Formula	System	Functional	Remark	Smallest-magnitude principal value of the ¹¹⁵In hyperfine tensor [MHz]	Principal ¹¹⁵In hyperfine coupling constant of intermediate magnitude [MHz]	Principal ¹¹⁵In hyperfine coupling constant of largest magnitude [MHz]
bixbyite In2O3	N-N pair (N_O–N_O), charge +3, spin 1/2, about C1 symmetry, nucleus: In with 4 O at 2.06 to 2.12 Å and 2 N at 2.34 to 2.40 Å, 2.4 Å from the atom with the most spin	HSE06	the isotropic part lacks core polarization	-23.3	-38.5	-42.9